Calculated properties

compound  space group  system  theory  remark  result
gas-phase ligand-exchange reaction GaH2(CH3) + AlH3 → GaH3 + AlH2(CH3)  -  -  transition-state theory with Eckart tunneling on ωB97M-V//ωB97X-D3(BJ)  not checked against measurements; overstated, as the saddle lies below the reactants; the pair may be trapped as a complex  log10 k at 100 °C (high-pressure limit, k in cm³ molecule⁻¹ s⁻¹) -9.4; log10 k at 200 °C (high-pressure limit, k in cm³ molecule⁻¹ s⁻¹) -9.7; log10 k at 300 °C (high-pressure limit, k in cm³ molecule⁻¹ s⁻¹) -10.2; log10 k at 400 °C (high-pressure limit, k in cm³ molecule⁻¹ s⁻¹) -10.6
β-Ga2O3  C2/m  substitutional Fe on the Ga site adjacent to substitutional In on the Ga site, charge +1, spin 2, on the Ga site with 6 O at a mean 2.00 Å and the Ga site with 6 O at a mean 2.00 Å, about C1 symmetry, nucleus: O with 3 Ga at 1.86 to 2.07 Å and 1 Fe at 2.10 Å, 2.1 Å from the atom with the most spin  HSE06  the ground state is unsure  smallest-magnitude principal value of the ¹⁷O hyperfine tensor -8.47 MHz; ¹⁷O A-tensor eigenvalue of intermediate magnitude -8.72 MHz; oxygen-17 hyperfine interaction tensor eigenvalue farthest from zero -22.2 MHz; core spin-polarisation contribution to A_iso(¹⁷O) 3.42 MHz